Computed values

reaction H2O2* → 2 OH* on Rh(111) precovered with 1.3 hfac per nm², 1.57 nm² cell, hfac: hexafluoroacetylacetonate by harmonic transition-state theory on RPBE//rev-vdW-DF2 (remark: an adsorbed state may be short-lived; the saddle is mainly another motion than the bond's breaking) -> log10 of the forward rate constant in s⁻¹ at 200 °C 10.8, log10 of the forward rate constant in s⁻¹ at 300 °C 11.0, log10 of the forward rate constant in s⁻¹ at 400 °C 11.2
elementary step Ir(CO)3* + * → Ir(CO)2* + CO* on Ir(100) by harmonic transition-state theory on r2SCAN+rVV10//rev-vdW-DF2 (remark: the same calculation in rev-vdW-DF2 missed its lab check on barriers) -> log10 of the forward rate constant in s⁻¹ at 200 °C 11.9, log10 of the forward rate constant in s⁻¹ at 300 °C 12.2, log10 of the forward rate constant in s⁻¹ at 400 °C 12.4, log10 of the backward rate constant in site⁻¹ s⁻¹ at 300 °C and unit coverages 8.7